DFT results

We ran r2SCAN ΔSCF on r2SCAN+rVV10 geometries on a surface O atom (bonded to H and Si, and to Al of the adsorbate; 0.1 Å below the adsorbate-free surface's top heavy atom) beside the adsorbed product of the step O-AlMe(OiPr)* + H → O-Al(OiPr)(CH2)* + H2 (earlier: AlMe2(OiPr) monomer binds at O-H and loses Me as CH4) on α-cristobalite SiO2(101) with 4.9 Q³ silanols/nm² (coverage = 0.61/nm2) (remark: its lab check passed, but had no case like this; the product may have lower forms) and found that its EB(O 1s) (adsorbate-free surface E_vac = 0, calibrated to one experimental line) is 540.00 eV, its ΔEB(O 1s) relative to the substrate line is 2.03 eV, its initial-state component of the O 1s binding energy shift with respect to the substrate line is 1.74 eV and its final-state relaxation term in BE(O 1s) − BE(substrate O 1s) is 0.29 eV.